When hafnium replacing niobium in Zr₃NbC₄ (R-3m) (1 in 4) is calculated with r2SCAN, the unit-cell edge length a is 3.293 angstrom, the length of lattice vector c is 32.33 angstrom, the doped-site bond distance d_avg, averaged over the 6 nearest neighbours is 2.307 angstrom and the relative variation of the volume per atom is 0.641 %.
When Al4Ga2NP2As3 (Cm) is calculated with PBE (remark: doubtful: it includes the strain energy of another functional's geometry), the formation energy per atom is -0.42 eV atom⁻¹.
When KIn₄ (I4/mmm) is calculated with PBE, the volume per atom is 31.6 Å^3/atom.
We ran MACE-MPA-0 (machine-learned potential) on Cr₂FeRuN (P4/mmm) and found that its volume per atom is 10.6 Å^3/atom.
When ordered Cd₀.₅Zn₀.₅Te (P1) is calculated with B3LYP, the computed largest Eg near the Fermi energy is 1.994 eV and the computed occupied-unoccupied gap is 1.994 eV.
When MgSiO₃ (magnesium metasilicate) (C2/m) is calculated with PBEsol, the orientationally averaged effective hole mass (harmonic average) is 2.563 m0, the shear modulus (VRH average) is 84.71 GPa, the E_VRH is 210.6 GPa, the Poisson's ratio (Voigt–Reuss–Hill average) is 0.243 and the longitudinal sound velocity vl (polycrystalline) is 8.662 km s⁻¹. When MgSiO3 (orthorhombic) is measured, the Poisson's ratio is 0.216 (single crystal, 298 K, Hill average from single-crystal elastic constants, Brillouin scattering). When MgSiO3 (perovskite, Pnma) is measured, the shear modulus is 175 GPa (298 K) and the longitudinal speed of sound is 10.7 km/s (300 K). When MgSiO3 (phase not stated) is measured, the Young's modulus is 90 GPa (ceramic).
When ordered Mg₀.₂₅Zn₀.₇₅S (P3m1) is calculated with PBEsol, the volume per atom is 20.0 Å^3/atom.
When Ge₅Si₄C₃ (Cm) is calculated with SCAN, the electronic density of states near the Fermi level (within about 0.4 eV) is 0.091 states/eV per atom.
We ran r2SCAN on the ordered SnS₀.₅Se₀.₅ (11-20) surface (R-3m) (6.2 Å film) and found that its WF is 4.13 eV.
We ran PBE on oxygen replacing nitrogen (next to 2 Al and 4 In) in Sc₂In₂AlN₅ (Imm2) (10% O) and found that its unit-cell edge length a is 3.193 angstrom, its lattice parameter b is 4.512 angstrom, its length of lattice vector c is 16.47 angstrom, its doped-site bond distance d_avg, averaged over the 6 nearest neighbours is 2.381 angstrom and its relative variation of the volume per atom is 2.261 %.
When a (110)-oriented slab of LiZnP (lithium zinc phosphide) (about 8 Å thick) is calculated with PBEsol, the CBM depth below vacuum is 2.77 eV.
We ran PBE on titanium replacing zirconium in AuBe5-type ZrNi₅ (1 in 4) (remark: doubtful) and found that its electronic density of states near the Fermi level (within about 0.4 eV) is 1.147 states/eV per atom, its spin polarisation of the electronic states near the Fermi level is -16.08 % and its net μ_spin per cell is 1.956 μ_B.